First-principles data

LiZnPS$_{4}$ [I$\bar{4}$], pressure: 1.5 GPa | GGA-PBEsol | relative volume variation -4.230 %
rock-salt YSb [Fm$\bar{3}$m] | r²SCAN+rVV10 | electronic density of states near the Fermi level (within about 0.4 eV) 0.124 states/eV per atom